DFT results

We ran optB86b-vdW on boron on the silicon site (B_Si) (site 1 of 3) in Sn3Si3N8 (#6) (1 in every 6 substituted) and found that its net spin magnetization integrated over the cell is 0.999 μ_B and its maximum site-projected spin moment is 0.190 μ_B.
When antimony on the sulfur site (Sb_S) in Ga4Te2SeS (#156) (1 in every 4 substituted) is calculated with LDA (remark: doubtful), the net spin magnetization integrated over the cell is 0.001 μ_B and the maximum site-projected spin moment is 0.000 μ_B.
We ran LDA on a neutral indium-on-selenium antisite (In_Se) (site 3 of 3) in In3GaSe3S (#156) (simulation box of 32 atoms) (remark: doubtful) and found that its net spin magnetization integrated over the cell is 0.017 μ_B and its maximum site-projected spin moment is 0.001 μ_B.
We ran PBEsol on a neutral N vacancy in Ca2ZnN2 (I4/mmm) (25-atom cell) (remark: doubtful: the moment doesn't fit the electron count, so bands are partly filled on this k-mesh) and found that its net spin magnetization integrated over the cell is 0.750 μ_B and its maximum site-projected spin moment is 0.022 μ_B.
We ran PBE on chlorine on the sulfur site (Cl_S) (site 3 of 4) in a sheet of Mo3S4Se2 (1 in every 12 substituted) and found that its net spin magnetization integrated over the cell is 1 μ_B and its maximum site-projected spin moment is 0.465 μ_B.
We ran PBEsol on a neutral aluminum-site vacancy (V_Al) (site 1 of 3) in InGa2Al3N6 (#8) (simulation box of 36 atoms) and found that its net spin magnetization integrated over the cell is 3 μ_B and its maximum site-projected spin moment is 0.453 μ_B.
We ran r2SCAN+rVV10 on lead on the antimony site (Pb_Sb) (site 3 of 3) in BiSb3Se2Te4 (#8) (1 in every 9 substituted) (remark: doubtful: the moment doesn't fit the electron count, so bands are partly filled on this k-mesh) and found that its net spin magnetization integrated over the cell is 0.553 μ_B and its maximum site-projected spin moment is 0.044 μ_B.
When carbon on the nitrogen site (C_N) in Li2MnN2 (#164) (1 in every 18 substituted) is calculated with PBEsol, the net spin magnetization integrated over the cell is 26 μ_B and the maximum site-projected spin moment is 2.463 μ_B.
When N substituting for C (site 8 of 8) in TiSiC2 (Cm) (1 in 24) is calculated with PBE, the net spin magnetization integrated over the cell is 1 μ_B and the maximum site-projected spin moment is 0.071 μ_B.
When Sb substituting for Mo (site 1 of 3) in WMo3S5Se3 (Cm) (1 in 6) is calculated with PBE+D3(BJ), the net spin magnetization integrated over the cell is 1 μ_B and the maximum site-projected spin moment is 0.178 μ_B.
We ran BLYP on Mn substituting for Fe (site 2 of 2) in SrFe2P4O14 (P-1) (1 in 4) (remark: not the ground state) and found that its net spin magnetization integrated over the cell is 19 μ_B and its maximum site-projected spin moment is 4.024 μ_B.
When gold on the zinc site (Au_Zn) (next to 3 S and 1 Se) in CdZn2S2Se (#156) (1 in every 8 substituted) is calculated with PBE (remark: doubtful), the net spin magnetization integrated over the cell is 0.442 μ_B and the maximum site-projected spin moment is 0.117 μ_B.
We ran r2SCAN on V substituting for Ti in pre-perovskite PbTiO3 (I4/m) (25% V) and found that its net spin magnetization integrated over the cell is 1 μ_B and its maximum site-projected spin moment is 0.985 μ_B.
We ran PBE+D4 on zinc on the gallium site (Zn_Ga) in InGaSe2 (#164) ((0001)-oriented, in-plane biaxial strain of -1.2%, 1 of 8 sites doped) (remark: doubtful: the moment doesn't fit the electron count, so bands are partly filled on this k-mesh) and found that its net spin magnetization integrated over the cell is 0.555 μ_B and its maximum site-projected spin moment is 0.069 μ_B.
When nitrogen on the oxygen site (N_O) (site 5 of 5) in SiO2 (#5) (12.5% N-doped) is calculated with r2SCAN, the net spin magnetization integrated over the cell is 1 μ_B.
When a neutral gallium-on-arsenic antisite (Ga_As) (site 1 of 6) in GaAl5As6 (#156) (simulation box of 48 atoms) is calculated with SCAN (remark: doubtful), the net spin magnetization integrated over the cell is 0.222 μ_B and the maximum site-projected spin moment is 0.026 μ_B.
When bismuth on the tin site (Bi_Sn) (site 2 of 2) in Sn2GeSiO8 (#44) (16.7% Bi-doped) is calculated with PBE (remark: doubtful), the net spin magnetization integrated over the cell is 0.105 μ_B and the maximum site-projected spin moment is 0.023 μ_B.
When a neutral silicon-site vacancy (V_Si) in beta-Si3N4 (simulation box of 28 atoms) is calculated with PBE+D3(BJ), the net spin magnetization integrated over the cell is 3.912 μ_B and the maximum site-projected spin moment is 0.816 μ_B.
We ran AM05 on a neutral oxygen-site vacancy (V_O) in MnO (#166) (simulation box of 28 atoms) and found that its net spin magnetization integrated over the cell is 0.000 μ_B and its maximum site-projected spin moment is 3.945 μ_B.
When a neutral germanium-site vacancy (V_Ge) in Zn2SnGeO6 (#146) (simulation box of 40 atoms) is calculated with PBE, the net spin magnetization integrated over the cell is 4.001 μ_B and the maximum site-projected spin moment is 0.319 μ_B.
We ran r2SCAN+D3(BJ) on a neutral molybdenum-site vacancy (V_Mo) (site 2 of 2) in W2Mo2S5Se3 (#156) (simulation box of 36 atoms) (remark: doubtful) and found that its net spin magnetization integrated over the cell is 0.160 μ_B and its maximum site-projected spin moment is 0.060 μ_B.
We ran rSCAN on Si substituting for P in GaP (P3m1) (1 in 18) (remark: doubtful) and found that its net spin magnetization integrated over the cell is 0.000 μ_B and its maximum site-projected spin moment is 0.000 μ_B.
When C substituting for N (next to 1 Ge and 2 Si) in Ge3Si3N8 (P-6) (12.5% C) is calculated with SCAN, the net spin magnetization integrated over the cell is 1 μ_B and the maximum site-projected spin moment is 0.254 μ_B.
We ran r2SCAN+D4 on a neutral indium-on-phosphorus antisite (In_P) (site 1 of 5) in In4GaP5 (#8) (simulation box of 30 atoms) (remark: doubtful) and found that its net spin magnetization integrated over the cell is 0.124 μ_B and its maximum site-projected spin moment is 0.008 μ_B.